First-principles data

According to r2SCAN+rVV10, Au2BaSnSr (space group C2) (remark: doubtful: it includes the strain energy of another functional's geometry) has an excess enthalpy over a mechanical mixture of Immm Ba2Au2Sn and Immm Sr2Au2Sn of 10.62 meV/atom.